At the r²SCAN level, the (010) surface of orthorhombic TaNb intermetallic (space group Cmmm, no. 65) (13.9 Å thick film) shows a DOS within ~0.2 eV of E_F of 1.283 states/eV per atom.